compound, case, method, remark, "core-level Pd 3d5/2 binding energy (from the Fermi level, calibrated to one measured line) [eV]", core-level Pd 3d5/2 binding-energy shift (relative to the substrate's own line) [eV], initial-state part of the Pd 3d5/2 shift (relative to the substrate's own line) [eV], final-state (screening) part of the Pd 3d5/2 shift (relative to the substrate's own line) [eV]
bare Pd(111) slab, "surface Pd atom (bonded to 9 Pd, and to C of the adsorbate; 0.2 Å above the adsorbate-free surface's top heavy atom; one of 2 alike) beside reacted AlEt3 (split into C2H5Al (on Pd) and 2 × C2H5 (on Pd)), areal coverage of 0.95 per square nanometer", r2SCAN ΔSCF on r2SCAN+rVV10 geometries, "its lab check passed, but had no case like this; other products may be lower", 335.94, 0.85, 0.31, 0.54